Relaxed structures from a DFT study of Ti(OiPr)4 adsorbed on hydroxylated rutile SnO2(110), with 4.7 terminal OH and 4.7 bridging OH per nm²

They can include metastable forms and reference structures, such as a clean host or a free molecule. Learned potentials proposed many of the starting structures, and made any amorphous part.

A slab (C12H60O148Sn64Ti), relaxed in r2SCAN+rVV10 with the first 120 atoms held:
285
Lattice="14.4465 0 0 -6.2327 11.8843 0 0 0 39" pbc="T T F"
H 0.838 0.036 5
H 3.671 1.522 5
H 6.503 3.007 5
H 9.336 4.493 5
H -2.278 5.978 5
H 0.554 7.464 5
H 3.387 8.949 5
H 6.22 10.435 5
O 3.061 0.913 5.441
O 5.893 2.398 5.441
O 8.726 3.884 5.441
O 11.559 5.369 5.441
O -0.056 6.855 5.441
O 2.777 8.341 5.441
O 5.61 9.826 5.441
O 8.442 11.312 5.441
H 6.735 0.909 5.69
H 9.567 2.395 5.69
H 12.4 3.88 5.69
H 0.786 5.366 5.69
H 3.618 6.851 5.69
H 6.451 8.337 5.69
H 9.283 9.822 5.69
H -2.331 11.308 5.69
O 7.166 0.102 6.104
O 9.998 1.588 6.104
O 12.831 3.073 6.104
O 1.217 4.559 6.104
O 4.049 6.045 6.104
O 6.882 7.53 6.104
O 9.714 9.016 6.104
O -1.9 10.501 6.104
O 12.438 0.378 7.237
O 0.824 1.863 7.237
O 3.657 3.349 7.237
O 6.489 4.834 7.237
O 9.322 6.32 7.237
O -2.292 7.805 7.237
O 0.54 9.291 7.237
O 3.373 10.776 7.237
Sn 2.862 1.425 7.388
Sn 5.695 2.911 7.388
Sn 8.527 4.396 7.388
Sn 11.36 5.882 7.388
Sn -0.254 7.367 7.388
Sn 2.579 8.853 7.388
Sn 5.411 10.338 7.388
Sn -6.203 11.824 7.388
Sn 8.659 0.7 7.462
Sn 11.492 2.186 7.462
Sn -0.122 3.671 7.462
Sn 2.71 5.157 7.462
Sn 5.543 6.643 7.462
Sn 8.376 8.128 7.462
Sn -3.239 9.614 7.462
Sn -0.406 11.099 7.462
O 4.888 1.021 7.633
O 7.72 2.507 7.633
O 10.553 3.992 7.633
O -1.061 5.478 7.633
O 1.771 6.963 7.633
O 4.604 8.449 7.633
O 7.436 9.934 7.633
O -4.178 11.42 7.633
O 10.134 1.334 8.742
O 12.967 2.819 8.742
O 1.353 4.305 8.742
O 4.185 5.79 8.742
O 7.018 7.276 8.742
O -4.596 8.761 8.742
O -1.764 10.247 8.742
O 1.069 11.732 8.742
O -0.041 0.077 9.446
O 2.792 1.563 9.446
O 5.624 3.049 9.446
O 8.457 4.534 9.446
O -3.157 6.02 9.446
O -0.325 7.505 9.446
O 2.508 8.991 9.446
O 5.34 10.476 9.446
O 5.207 0.401 10.71
Sn 1.419 0.737 10.744
O 8.039 1.887 10.71
Sn 4.252 2.223 10.744
O 10.872 3.372 10.71
Sn 7.084 3.708 10.744
O -0.742 4.858 10.71
Sn 9.917 5.194 10.744
O 2.09 6.343 10.71
Sn -1.697 6.679 10.744
O 4.923 7.829 10.71
Sn 1.135 8.165 10.744
O 7.755 9.314 10.71
Sn 3.968 9.65 10.744
O -3.859 10.8 10.71
Sn 6.8 11.136 10.744
Sn 10.062 1.473 10.799
Sn -1.552 2.958 10.799
Sn 1.28 4.444 10.799
Sn 4.113 5.929 10.799
Sn 6.946 7.415 10.799
Sn -4.668 8.9 10.799
Sn -1.836 10.386 10.799
Sn 0.997 11.871 10.799
O 12.08 1.068 10.854
O 0.466 2.554 10.854
O 3.299 4.039 10.854
O 6.131 5.525 10.854
O 8.964 7.01 10.854
O -2.65 8.496 10.854
O 0.182 9.981 10.854
O 3.015 11.467 10.854
O 2.861 1.431 12.051
O 5.694 2.916 12.051
O 8.526 4.402 12.051
O -3.088 5.887 12.051
O -0.255 7.373 12.051
O 2.577 8.858 12.051
O 5.41 10.344 12.051
O -6.204 11.829 12.051
O 7.187 0.062 12.846
O 10.023 1.55 12.845
O -1.593 3.036 12.846
O 1.239 4.521 12.846
O 4.071 6.006 12.844
O 6.906 7.492 12.844
O -4.706 8.977 12.846
O -1.874 10.462 12.848
O 12.418 0.426 14.044
O 0.802 1.912 14.039
O 3.635 3.398 14.041
O 6.469 4.883 14.039
O 9.302 6.368 14.044
O -2.313 7.852 14.044
O 0.519 9.338 14.046
O 3.353 10.824 14.04
Sn -0.01 0.021 14.097
Sn 8.632 0.756 14.149
Sn 2.821 1.507 14.096
Sn 5.654 2.992 14.095
Sn 8.486 4.478 14.097
Sn -3.127 5.963 14.097
Sn 5.514 6.698 14.148
Sn -0.295 7.449 14.097
Sn 2.537 8.935 14.096
Sn 5.37 10.42 14.097
O 4.844 1.094 14.184
Sn 11.465 2.242 14.153
O 7.678 2.579 14.186
Sn -0.15 3.728 14.153
O 10.509 4.064 14.189
Sn 2.682 5.213 14.153
O -1.105 5.549 14.188
O 1.727 7.035 14.188
Sn 8.349 8.186 14.151
O 4.561 8.52 14.186
Sn -3.263 9.671 14.155
O 7.393 10.006 14.186
Sn -0.436 11.155 14.162
O -4.221 11.491 14.187
O 4.142 5.874 15.449
O 6.976 7.352 15.445
O 1.036 11.811 15.448
O 10.093 1.415 15.45
O -1.522 2.901 15.453
O 1.309 4.388 15.452
O -4.637 8.845 15.452
O -1.808 10.322 15.46
O 2.744 1.647 16.149
O 5.584 3.137 16.148
O -0.077 0.156 16.152
O 8.417 4.613 16.155
O -3.199 6.1 16.157
O -0.366 7.58 16.154
O 2.47 9.066 16.152
O 5.294 10.561 16.153
O 5.167 0.471 17.215
O 7.702 9.379 17.243
O 8.001 1.956 17.263
O 10.831 3.44 17.273
O -0.785 4.925 17.272
O 2.047 6.409 17.272
O 4.879 7.896 17.266
O -3.894 10.867 17.29
Sn 1.396 0.79 17.438
Sn 4.23 2.272 17.422
Sn 7.058 3.761 17.433
Sn 9.89 5.247 17.435
Sn -1.724 6.733 17.433
Sn 1.11 8.218 17.43
Sn 3.938 9.704 17.432
Sn 6.775 11.189 17.429
Sn 7.185 0.067 17.505
Sn 10.022 1.549 17.508
Sn -1.591 3.034 17.511
Sn 1.242 4.519 17.511
Sn 4.074 6.005 17.507
Sn 6.905 7.489 17.498
Sn 9.733 8.981 17.507
Sn -1.872 10.469 17.532
O 0.169 10.022 17.644
O 12.06 1.112 17.662
O 0.445 2.598 17.663
O 3.28 4.083 17.658
O 6.112 5.569 17.657
O 8.944 7.054 17.656
O -2.673 8.541 17.681
O 2.991 11.512 17.666
O 2.893 1.397 18.774
O 5.723 2.869 18.784
O 8.552 4.36 18.795
O -3.06 5.841 18.798
O -0.23 7.331 18.792
O 2.602 8.813 18.793
O 5.43 10.3 18.792
O -6.183 11.791 18.785
H 3.314 0.609 19.235
H 6.16 2.053 19.187
H 8.982 3.554 19.209
H -2.628 5.031 19.205
H 0.2 6.527 19.208
H 3.035 8.006 19.204
H 5.857 9.486 19.196
H -5.751 10.979 19.198
O 6.943 0.573 19.448
O 9.454 9.484 19.44
O -1.941 11.074 19.447
O 9.828 2.053 19.462
O -1.78 3.543 19.465
O 1.038 5.016 19.466
O 3.88 6.512 19.459
O 6.711 7.992 19.451
H 6.238 0.009 19.813
H 8.802 8.89 19.845
H 9.214 1.447 19.901
H 12.062 2.93 19.907
H 0.4 4.418 19.883
H 3.264 5.905 19.895
H 6.098 7.385 19.89
H -2.341 10.486 20.122
H -2.797 8.085 20.313
H 7.237 10.177 20.702
H 1.955 2.383 20.947
H 4.393 1.815 20.98
H 13.824 0.657 21.348
H 12.11 0.218 21.412
C -2.74 8.249 21.396
H -0.601 8.54 21.395
O 2.23 0.482 21.587
O -2.97 9.637 21.617
H -1.106 6.864 21.658
H 9.643 7.676 21.711
C 2.4 1.874 21.812
C 7.223 10.457 21.762
C 13.088 0.042 21.868
C 3.884 2.196 21.865
H 4.043 3.275 21.913
H 10.803 6.349 21.872
C -1.343 7.907 21.884
H 5.239 9.659 22.042
C -3.809 7.41 22.073
O 8.518 10.222 22.281
H 6.546 8.51 22.388
Ti -4.208 10.757 22.368
C 6.236 9.552 22.477
H 4.336 1.735 22.746
H 13.046 0.345 22.918
H 0.615 2.071 23.014
H -1.274 8.053 22.965
C 1.679 2.302 23.079
H 1.79 3.377 23.233
H -3.786 7.564 23.156
H 6.185 9.811 23.536
H -1.188 10.906 23.535
H 2.095 1.779 23.943
O -3.778 10.836 24.118
C -1.428 11.115 24.579
H 4.71 0.311 24.71
H -2.601 9.342 24.859
C -2.725 10.43 24.975
H -0.601 10.765 25.2
C -3.126 10.731 26.407
H -3.26 11.807 26.537
H -4.064 10.235 26.654
H -2.356 10.391 27.102

A slab (C12H60O148Sn64Ti), relaxed in r2SCAN+rVV10 with the first 120 atoms held:
285
Lattice="14.4465 0 0 -6.2327 11.8843 0 0 0 39" pbc="T T F"
H 0.838 0.036 5
H 3.671 1.522 5
H 6.503 3.007 5
H 9.336 4.493 5
H -2.278 5.978 5
H 0.554 7.464 5
H 3.387 8.949 5
H 6.22 10.435 5
O 3.061 0.913 5.441
O 5.893 2.398 5.441
O 8.726 3.884 5.441
O 11.559 5.369 5.441
O -0.056 6.855 5.441
O 2.777 8.341 5.441
O 5.61 9.826 5.441
O 8.442 11.312 5.441
H 6.735 0.909 5.69
H 9.567 2.395 5.69
H 12.4 3.88 5.69
H 0.786 5.366 5.69
H 3.618 6.851 5.69
H 6.451 8.337 5.69
H 9.283 9.822 5.69
H -2.331 11.308 5.69
O 7.166 0.102 6.104
O 9.998 1.588 6.104
O 12.831 3.073 6.104
O 1.217 4.559 6.104
O 4.049 6.045 6.104
O 6.882 7.53 6.104
O 9.714 9.016 6.104
O -1.9 10.501 6.104
O 12.438 0.378 7.237
O 0.824 1.863 7.237
O 3.657 3.349 7.237
O 6.489 4.834 7.237
O 9.322 6.32 7.237
O -2.292 7.805 7.237
O 0.54 9.291 7.237
O 3.373 10.776 7.237
Sn 2.862 1.425 7.388
Sn 5.695 2.911 7.388
Sn 8.527 4.396 7.388
Sn 11.36 5.882 7.388
Sn -0.254 7.367 7.388
Sn 2.579 8.853 7.388
Sn 5.411 10.338 7.388
Sn -6.203 11.824 7.388
Sn 8.659 0.7 7.462
Sn 11.492 2.186 7.462
Sn -0.122 3.671 7.462
Sn 2.71 5.157 7.462
Sn 5.543 6.643 7.462
Sn 8.376 8.128 7.462
Sn -3.239 9.614 7.462
Sn -0.406 11.099 7.462
O 4.888 1.021 7.633
O 7.72 2.507 7.633
O 10.553 3.992 7.633
O -1.061 5.478 7.633
O 1.771 6.963 7.633
O 4.604 8.449 7.633
O 7.436 9.934 7.633
O -4.178 11.42 7.633
O 10.134 1.334 8.742
O 12.967 2.819 8.742
O 1.353 4.305 8.742
O 4.185 5.79 8.742
O 7.018 7.276 8.742
O -4.596 8.761 8.742
O -1.764 10.247 8.742
O 1.069 11.732 8.742
O -0.041 0.077 9.446
O 2.792 1.563 9.446
O 5.624 3.049 9.446
O 8.457 4.534 9.446
O -3.157 6.02 9.446
O -0.325 7.505 9.446
O 2.508 8.991 9.446
O 5.34 10.476 9.446
O 5.207 0.401 10.71
Sn 1.419 0.737 10.744
O 8.039 1.887 10.71
Sn 4.252 2.223 10.744
O 10.872 3.372 10.71
Sn 7.084 3.708 10.744
O -0.742 4.858 10.71
Sn 9.917 5.194 10.744
O 2.09 6.343 10.71
Sn -1.697 6.679 10.744
O 4.923 7.829 10.71
Sn 1.135 8.165 10.744
O 7.755 9.314 10.71
Sn 3.968 9.65 10.744
O -3.859 10.8 10.71
Sn 6.8 11.136 10.744
Sn 10.062 1.473 10.799
Sn -1.552 2.958 10.799
Sn 1.28 4.444 10.799
Sn 4.113 5.929 10.799
Sn 6.946 7.415 10.799
Sn -4.668 8.9 10.799
Sn -1.836 10.386 10.799
Sn 0.997 11.871 10.799
O 12.08 1.068 10.854
O 0.466 2.554 10.854
O 3.299 4.039 10.854
O 6.131 5.525 10.854
O 8.964 7.01 10.854
O -2.65 8.496 10.854
O 0.182 9.981 10.854
O 3.015 11.467 10.854
O 2.861 1.431 12.051
O 5.694 2.916 12.051
O 8.526 4.402 12.051
O -3.088 5.887 12.051
O -0.255 7.373 12.051
O 2.577 8.858 12.051
O 5.41 10.344 12.051
O -6.204 11.829 12.051
O 7.187 0.068 12.842
O 10.019 1.554 12.844
O -1.592 3.04 12.844
O 1.236 4.519 12.844
O 4.078 6.002 12.841
O 6.912 7.485 12.845
O -4.703 8.972 12.849
O -1.878 10.457 12.846
O 12.417 0.428 14.029
O 3.633 3.396 14.039
O 6.469 4.881 14.048
O 9.302 6.367 14.042
O 3.35 10.825 14.034
Sn 14.428 0.016 14.106
Sn 2.817 1.505 14.094
O 0.797 1.908 14.055
Sn 11.465 2.241 14.148
Sn 5.652 2.989 14.092
Sn 8.489 4.476 14.094
Sn 2.681 5.213 14.138
Sn -3.126 5.963 14.097
Sn 5.522 6.7 14.149
Sn -0.292 7.452 14.097
O -2.312 7.854 14.052
Sn 2.546 8.936 14.11
O 0.528 9.34 14.052
Sn 5.371 10.418 14.098
Sn -0.434 11.155 14.145
Sn 8.633 0.755 14.151
O 4.84 1.09 14.182
O 7.676 2.579 14.19
Sn -0.151 3.729 14.153
O 10.512 4.064 14.186
O -1.103 5.553 14.191
O 1.731 7.036 14.189
Sn 8.349 8.182 14.152
O 4.564 8.514 14.173
Sn -3.27 9.67 14.162
O 7.397 10 14.176
O -4.225 11.49 14.186
O 10.092 1.419 15.448
O -1.526 2.91 15.447
O 1.312 4.395 15.449
O 4.137 5.876 15.434
O -1.797 10.321 15.446
O 1.022 11.816 15.443
O 6.978 7.367 15.46
O 9.797 8.838 15.463
O 2.74 1.647 16.148
O 5.575 3.116 16.144
O 8.422 4.624 16.148
O 5.313 10.536 16.13
O 14.339 0.116 16.17
O -3.202 6.105 16.157
O -0.349 7.584 16.155
O 2.509 9.067 16.179
O -3.897 10.871 17.206
O 5.166 0.469 17.257
O 7.998 1.957 17.259
O 10.824 3.447 17.272
O -0.781 4.929 17.267
O 2.056 6.411 17.29
O 4.898 7.879 17.305
Sn 1.378 0.779 17.418
Sn 4.217 2.268 17.425
Sn 7.059 3.751 17.406
Sn 9.89 5.25 17.436
Sn -1.715 6.735 17.426
Sn 1.125 8.23 17.432
O 7.712 9.345 17.39
Sn 7.189 0.066 17.498
Sn 10.028 1.544 17.507
Sn -1.595 3.043 17.502
Sn 1.242 4.516 17.507
Sn 4.073 5.996 17.472
Sn 6.904 7.477 17.526
Sn -4.701 8.985 17.523
Sn 3.987 9.724 17.493
Sn -1.878 10.466 17.501
Sn 6.736 11.17 17.486
O 6.107 5.545 17.602
O 2.973 11.524 17.648
O 12.063 1.142 17.653
O 0.442 2.598 17.65
O 3.28 4.081 17.658
O 8.941 7.056 17.724
O -2.662 8.535 17.651
O 0.162 10.029 17.665
O 2.88 1.381 18.781
O 5.716 2.866 18.781
O 8.544 4.357 18.784
O -3.053 5.843 18.793
O -0.222 7.334 18.791
O 2.595 8.822 18.818
O 5.409 10.36 18.763
O -6.166 11.793 18.8
H 3.318 0.567 19.181
H 6.149 2.051 19.181
H 8.977 3.539 19.181
H -2.617 5.03 19.195
H 0.208 6.527 19.201
H 3.018 8.028 19.235
H -5.717 10.991 19.212
O -4.74 9.63 19.437
O -2.116 10.969 19.446
O 6.98 0.586 19.455
O 9.801 2.073 19.457
O -1.793 3.553 19.462
O 1.046 5.01 19.462
O 3.944 6.466 19.454
O 6.533 7.493 19.581
H 5.663 7.035 19.656
H -2.842 10.42 19.791
H 9.163 1.477 19.877
H 12.024 2.95 19.884
H 0.417 4.406 19.882
H 3.379 5.825 19.907
H 0.136 11.859 19.89
H 9.424 8.977 20.11
H 6.089 9.942 20.089
H 6.286 4.838 20.3
H 12.619 0.584 20.418
H -2.955 7.942 20.499
O 6.625 9.757 20.938
H 4.837 11.777 20.921
H 9.993 6.097 21.205
C 12.066 0.17 21.263
H 7.204 2.805 21.373
H 8.422 4.094 21.385
C 6.381 4.8 21.392
O 8.979 7.864 21.386
Ti 7.167 7.802 21.497
H -5.897 11.613 21.457
H 4.659 3.518 21.579
C -3.078 7.708 21.556
C 7.45 3.791 21.776
H 4.307 5.24 21.801
O 6.785 6.083 21.827
C 10.048 7.008 21.816
H -2.25 7.061 21.854
C 6.565 10.88 21.876
H 11.966 0.951 22.021
C 5.034 4.453 22.002
H -3.021 8.634 22.134
C 7.977 11.223 22.3
H 8.486 10.346 22.703
H 6.01 10.505 22.739
H 7.519 3.713 22.863
H 14.182 0.104 23.079
H 5.124 4.338 23.085
H 4.186 7.458 23.199
O 6.694 8.309 23.178
C 9.862 6.659 23.281
H 8.903 6.164 23.442
H 10.659 5.991 23.612
H 9.894 7.567 23.887
C 4.547 7.862 24.146
H 6.28 6.598 24.201
H 4.296 8.925 24.188
C 6.051 7.673 24.263
H 4.027 7.351 24.959
H 7.688 8.098 25.602
C 6.607 8.238 25.558
H 6.395 9.308 25.623
H 6.156 7.742 26.42

A slab (C12H60O148Sn64Ti), relaxed in r2SCAN+rVV10 with the first 120 atoms held:
285
Lattice="14.4465 0 0 -6.2327 11.8843 0 0 0 39" pbc="T T F"
H 0.838 0.036 5
H 3.671 1.522 5
H 6.503 3.007 5
H 9.336 4.493 5
H -2.278 5.978 5
H 0.554 7.464 5
H 3.387 8.949 5
H 6.22 10.435 5
O 3.061 0.913 5.441
O 5.893 2.398 5.441
O 8.726 3.884 5.441
O 11.559 5.369 5.441
O -0.056 6.855 5.441
O 2.777 8.341 5.441
O 5.61 9.826 5.441
O 8.442 11.312 5.441
H 6.735 0.909 5.69
H 9.567 2.395 5.69
H 12.4 3.88 5.69
H 0.786 5.366 5.69
H 3.618 6.851 5.69
H 6.451 8.337 5.69
H 9.283 9.822 5.69
H -2.331 11.308 5.69
O 7.166 0.102 6.104
O 9.998 1.588 6.104
O 12.831 3.073 6.104
O 1.217 4.559 6.104
O 4.049 6.045 6.104
O 6.882 7.53 6.104
O 9.714 9.016 6.104
O -1.9 10.501 6.104
O 12.438 0.378 7.237
O 0.824 1.863 7.237
O 3.657 3.349 7.237
O 6.489 4.834 7.237
O 9.322 6.32 7.237
O -2.292 7.805 7.237
O 0.54 9.291 7.237
O 3.373 10.776 7.237
Sn 2.862 1.425 7.388
Sn 5.695 2.911 7.388
Sn 8.527 4.396 7.388
Sn 11.36 5.882 7.388
Sn -0.254 7.367 7.388
Sn 2.579 8.853 7.388
Sn 5.411 10.338 7.388
Sn -6.203 11.824 7.388
Sn 8.659 0.7 7.462
Sn 11.492 2.186 7.462
Sn -0.122 3.671 7.462
Sn 2.71 5.157 7.462
Sn 5.543 6.643 7.462
Sn 8.376 8.128 7.462
Sn -3.239 9.614 7.462
Sn -0.406 11.099 7.462
O 4.888 1.021 7.633
O 7.72 2.507 7.633
O 10.553 3.992 7.633
O -1.061 5.478 7.633
O 1.771 6.963 7.633
O 4.604 8.449 7.633
O 7.436 9.934 7.633
O -4.178 11.42 7.633
O 10.134 1.334 8.742
O 12.967 2.819 8.742
O 1.353 4.305 8.742
O 4.185 5.79 8.742
O 7.018 7.276 8.742
O -4.596 8.761 8.742
O -1.764 10.247 8.742
O 1.069 11.732 8.742
O -0.041 0.077 9.446
O 2.792 1.563 9.446
O 5.624 3.049 9.446
O 8.457 4.534 9.446
O -3.157 6.02 9.446
O -0.325 7.505 9.446
O 2.508 8.991 9.446
O 5.34 10.476 9.446
O 5.207 0.401 10.71
Sn 1.419 0.737 10.744
O 8.039 1.887 10.71
Sn 4.252 2.223 10.744
O 10.872 3.372 10.71
Sn 7.084 3.708 10.744
O -0.742 4.858 10.71
Sn 9.917 5.194 10.744
O 2.09 6.343 10.71
Sn -1.697 6.679 10.744
O 4.923 7.829 10.71
Sn 1.135 8.165 10.744
O 7.755 9.314 10.71
Sn 3.968 9.65 10.744
O -3.859 10.8 10.71
Sn 6.8 11.136 10.744
Sn 10.062 1.473 10.799
Sn -1.552 2.958 10.799
Sn 1.28 4.444 10.799
Sn 4.113 5.929 10.799
Sn 6.946 7.415 10.799
Sn -4.668 8.9 10.799
Sn -1.836 10.386 10.799
Sn 0.997 11.871 10.799
O 12.08 1.068 10.854
O 0.466 2.554 10.854
O 3.299 4.039 10.854
O 6.131 5.525 10.854
O 8.964 7.01 10.854
O -2.65 8.496 10.854
O 0.182 9.981 10.854
O 3.015 11.467 10.854
O 2.861 1.431 12.051
O 5.694 2.916 12.051
O 8.526 4.402 12.051
O -3.088 5.887 12.051
O -0.255 7.373 12.051
O 2.577 8.858 12.051
O 5.41 10.344 12.051
O -6.204 11.829 12.051
O 7.188 0.062 12.843
O 10.028 1.547 12.843
O -1.587 3.03 12.848
O 4.069 6.002 12.847
O 6.903 7.494 12.843
O 9.735 8.98 12.844
O -1.876 10.468 12.843
O 1.244 4.514 12.85
O 12.417 0.425 14.05
O 0.804 1.91 14.045
O 6.473 4.884 14.048
O 9.299 6.368 14.036
O -2.312 7.857 14.029
O 3.35 10.824 14.042
Sn -0.011 0.019 14.094
Sn 8.632 0.758 14.141
Sn 2.822 1.507 14.094
Sn 5.656 2.996 14.096
O 3.636 3.398 14.05
Sn 8.492 4.478 14.103
Sn -3.126 5.962 14.094
Sn 5.513 6.698 14.147
Sn -0.3 7.445 14.105
Sn 2.534 8.933 14.096
O 0.515 9.336 14.053
Sn -3.266 9.669 14.148
Sn 5.368 10.418 14.095
O 4.846 1.096 14.188
Sn 11.471 2.245 14.156
O 7.678 2.579 14.186
Sn -0.149 3.726 14.159
O 10.511 4.059 14.176
Sn 2.678 5.213 14.162
O -1.1 5.546 14.178
O 1.724 7.034 14.189
Sn 8.347 8.183 14.151
O 4.556 8.519 14.184
O 7.392 10.006 14.188
Sn -0.434 11.157 14.151
O -4.22 11.492 14.186
O 10.087 1.419 15.439
O 6.968 7.363 15.445
O -4.639 8.846 15.447
O -1.808 10.336 15.444
O 1.029 11.819 15.447
O -1.52 2.913 15.468
O 1.3 4.387 15.467
O 4.147 5.87 15.451
O -0.081 0.161 16.15
O 2.752 1.646 16.149
O -3.182 6.084 16.124
O 5.597 3.13 16.153
O 8.442 4.609 16.167
O -0.384 7.553 16.169
O 2.46 9.069 16.152
O 5.295 10.543 16.151
O 2.048 6.41 17.237
O 5.17 0.47 17.262
O 8 1.954 17.278
O 10.843 3.429 17.297
O 4.88 7.896 17.27
O 7.713 9.389 17.267
O -3.905 10.869 17.269
Sn 1.395 0.788 17.42
Sn 4.235 2.278 17.421
Sn 7.07 3.771 17.434
O -0.783 4.899 17.38
Sn 1.097 8.209 17.427
Sn 3.935 9.698 17.431
Sn 6.772 11.186 17.424
Sn 7.193 0.061 17.503
Sn 10.022 1.544 17.482
Sn 12.853 3.029 17.543
Sn 1.247 4.523 17.532
Sn 9.922 5.262 17.457
Sn 4.072 6.006 17.507
Sn -1.753 6.718 17.474
Sn 6.903 7.497 17.501
Sn -4.705 8.971 17.505
Sn -1.876 10.468 17.498
O 12.054 1.096 17.617
O 8.92 7.065 17.638
O 0.451 2.596 17.703
O 3.286 4.077 17.653
O 6.11 5.572 17.666
O -2.666 8.568 17.654
O 0.16 10.025 17.654
O 2.995 11.508 17.658
O 11.335 5.925 18.733
O 2.909 1.369 18.773
O 5.725 2.874 18.79
O 8.549 4.364 18.806
O -0.225 7.341 18.807
O 2.597 8.811 18.788
O 5.43 10.304 18.793
O -6.18 11.789 18.789
H 3.343 0.554 19.176
H 6.155 2.067 19.199
H 8.978 3.565 19.217
H 0.22 6.545 19.223
H 3.033 7.997 19.191
H 5.862 9.497 19.204
H -5.749 10.978 19.194
O 6.995 0.557 19.46
O 9.857 2.017 19.452
O 1.175 5.116 19.468
O 3.834 6.502 19.455
O 6.715 8.005 19.461
O -4.917 9.479 19.463
O -2.078 10.979 19.46
O 12.541 3.107 19.574
H 11.714 2.596 19.694
H 3.121 5.944 19.809
H 9.262 1.392 19.89
H 6.108 7.393 19.901
H 8.875 8.892 19.871
H -2.706 10.374 19.881
H 0.136 11.835 19.881
H -2.805 5.46 19.991
H 1.096 2.043 20.15
H 0.792 4.479 20.103
H 9.573 6.656 20.477
H -2.64 7.924 20.456
O -2.604 5.255 21.02
H 2.788 3.557 21.137
H 4.714 11.766 21.067
C 1.067 2.251 21.221
O 0.167 3.35 21.396
H 3.165 1.873 21.511
C 9.762 6.396 21.52
C -2.474 7.63 21.495
H 14.033 0.721 21.566
Ti -1.621 3.604 21.642
C 2.448 2.677 21.686
H 9.285 5.437 21.728
H -1.4 7.53 21.663
H 1.259 0.187 21.782
C -3.195 6.333 21.802
C 0.565 1.016 21.943
O 11.854 2.153 21.956
H -2.855 8.427 22.138
H 9.298 7.156 22.152
C 4.78 11.818 22.154
H 9.903 1.762 22.344
H 5.743 11.402 22.46
C 10.888 1.37 22.633
H 3.986 11.204 22.584
H 2.435 2.909 22.753
H -3.03 6.045 22.84
H 0.491 1.203 23.018
O -1.559 4.341 23.289
H 1.022 5 23.358
C 11.068 1.513 24.132
H -1.064 6.162 24.05
C 0.564 4.796 24.325
C -0.924 5.097 24.294
H 12.051 1.138 24.427
H 10.997 2.559 24.431
H 0.726 3.742 24.563
H 10.303 0.941 24.662
H 1.058 5.404 25.085
C -1.6 4.807 25.625
H 11.779 5.022 25.567
H -1.473 3.754 25.884
H -1.164 5.417 26.419
